* NbNiSi2 in P4/nmm, (100) surface plane, 5.3 Å thick: MACE-MPA-0 (machine-learned potential) specific surface energy 2.3 J/m²
* VCo2Si3 in R3m, (11-20) surface, 3.7 Å film: r2SCAN specific surface energy 2.2 J/m²